Computed values

Nb2Mn3Ni (R-3m, rhombohedral) | r2SCAN | energy above the convex hull: 38 meV atom⁻¹
ZrMnAl (Amm2, orthorhombic) | r2SCAN | energy above the convex hull: 31 meV atom⁻¹